Simulation summary

With r2SCAN, we obtain for Hg-doped InAs (F-43m, 5.6×10²⁰ cm⁻³, 3.12% of In sites substituted) (periodic array of neutral dopants, at the undoped r2SCAN+rVV10 lattice) (remark: the same calculation in HSE06 missed its lab check) a change in conductivity effective mass on including SOC (pristine host, rigid-band model, same hole density) of 24 %.
With r2SCAN, we obtain for AlP (F-43m) with C on 3.12% of the P sites (7.6×10²⁰ cm⁻³) (periodic array of neutral dopants, at the undoped r2SCAN lattice) (remark: the same calculation in HSE06 missed its lab check) a change in conductivity effective mass on including SOC (pristine host, rigid-band model, same hole density) of 5 %.
With r2SCAN, we obtain for MgZnO2, Pmc2₁ phase, with 6.25% of Mg replaced by Si (1.3 × 10^21 cm^-3) (ordered alloy, periodic array of neutral dopants, at the undoped r2SCAN lattice) (remark: the same calculation in HSE06 missed its lab check) a relative change in optical effective mass due to spin-orbit coupling for the undoped host with rigid bands at the same electron density of 0.0 %.
Calculations on Si-doped GaSb (F-43m, 2.7×10²⁰ cm⁻³, 1.56% of Ga sites substituted) (periodic array of neutral dopants, at the undoped r2SCAN+rVV10 lattice) with r2SCAN (remark: the same calculation in HSE06 missed its lab check) yield a relative change in optical effective mass due to spin-orbit coupling for the undoped host with rigid bands at the same electron density of 1 %.